r²SCAN+rVV10//rev-vdW-DF2 gives the reaction CHCHCC* → C2H2* + C2* on Mo(110) (remark: not checked against measurements) a reaction energy relative to isolated adsorbed species, without coadsorbate interactions of -1.25 eV.
rev-vdW-DF2 predicts that CCH2CHC(a) → CCHCHC(a) + H(a) on the Ru(0001) facet (remark: not checked against measurements) has a reaction energy relative to isolated adsorbed species, without coadsorbate interactions of -0.41 eV.
RPBE//r²SCAN+rVV10 gives the reaction O-Sn(NMe2)3* + O → O-Sn(NMe2)2(NMeCH2)* + OH (hydrogen abstraction by a radical; following O-H* + Sn(NMe2)4 → O-Sn(NMe2)3* + HNMe2; the grafted Sn is bonded to one O of the surface) on α-cristobalite SiO2(101) with 4.9 Q3 silanols (single Si-OH) per nm² (1.63 nm² cell) (remark: not checked against measurements) a ΔE_rxn from the separated reactants to the separated products, at the most favourable site found of -0.75 eV.
rev-vdW-DF2//r²SCAN+rVV10 predicts that the reaction Ru(EtCp)2 → C14H17Ru* + H* (by C-H scission; Ru(EtCp)2 = bis(ethylcyclopentadienyl)ruthenium) at a full inhibitor layer of acetylacetone (enol) (bound by Hacac → C5H7O2* + ½ H2; 2.7 per nm²) on W(110) (clean surface) (1.48 nm² cell) (remark: not checked against measurements) has a reaction energy from the separated reactants to the adsorbed products of 0.88 eV.